Simulation summary

crystal; symmetry; system; theory; remark; EA [eV]
KNaZnSe2; C2/c; (001) surface, 10.8 Å film; r2SCAN; -; 2.3
K₂HOBr; P2₁/m, no. 11; (010) surface plane, 4.2 Å film; PBEsol; -; 1.6
RbLi₂SbBr₆; R3̄, no. 148; (101̄0) surface plane, 7.9 Å film; EV93; -; 4.1
ordered In₀.₅Al₀.₅S; Ima2, no. 46; (010) surface plane, 9.0 Å film; HSE06; -; 2.8
potassium sodium vanadium selenide (KNa₂VSe₄); -; (100) slab, about 11 Å thick (on the ordered crystal's own axes), with Te for the outermost Se; HSE06; -; 4.4
HgNO3I; Pnma; sheet, 1 layer; LDA; -; 4.2
Na₂HOBr; P2₁/m, no. 11; (010) surface plane, 5.6 Å film; PBEsol; -; 2.0
tungsten molybdenum selenide (WMo₂Se₆); -; isolated sheet; AM05; -; 3.8
Sb₂S₃; -; neutral Sb-site vacancy (3-fold site) in a sheet, 30-atom cell; PBEsol; doubtful: the cell isn't fully relaxed; 5.5
Hg2Zn3S5; Imm2; (100) surface, 7.8 Å film; BEEF-vdW; -; 4.6
strontium iron niobium oxide (Sr₂FeNbO₆); P2₁/c, no. 14; (010) surface plane, 11.1 Å film; GAM; not the ground state; 4.3
Y2Te3; Fddd; (001) surface, 19.3 Å film; PBEsol; -; 4.3